Crystal; Case; Method; r_min(Pb–O_phosphoryl) [Å]; d_max(Pb–O_phosphoryl) [Å]; min. Pb–water bond length [Å]; Longest Pb–OH2 bond length [Å]
[Pb(C2H7O7P2)(H2O)4]⁺(aq); "distorted pentagonal pyramidal, singlet, ligand bound by 2 phosphoryl O, protonated at alcohol O and phosphoryl O ×3; ligand, in any protonation state: 1-hydroxyethane-1,1-diphosphonate"; B3LYP-D4/C-PCM with no outer waters; 2.380; 2.648; 2.660; 2.774